w-BN (P63mc), partner: Ag(111), face: (1 0 0) by r2SCAN+rVV10 → r2SCAN+rVV10 work of adhesion W_ad with Ag(111) 0.75 J/m², ratio of work of adhesion to work of cohesion for the interface with Ag(111) (DFT, r2SCAN+rVV10) 0.32, interface energy with Ag(111) (r2SCAN+rVV10) 2.91 J/m²